Simulation summary

| Formula | Symmetry | Case | Theory | Remark | Static relative permittivity |
|---|---|---|---|---|---|
| AuRhS2 | R-3m | - | r²SCAN | - | 12.8 |
| RbPbIrH6 | P3m1 | - | r²SCAN | - | 20.0 |
| ordered HgAs0.25P1.75 | P1 | - | GGA-PBEsol | doubtful | 16.9 |
| ordered Sc0.5In0.25Al0.25N | Pm | ε_[010] = -2%, uniaxial | GGA-PBEsol | - | 12.7 |
| Li2CaMgBr4Cl2 | P1 | - | r²SCAN | - | 8.6 |
| Mg2Zn4S5Te | P3 | - | GGA-PBEsol | - | 9.0 |
| Ba2InO3F | P4/nmm | (001) biaxial strain, ε = +1% | r²SCAN | - | 22.0 |
| NaZn2GaO4 | I-42m | - | GGA-PBEsol | - | 8.1 |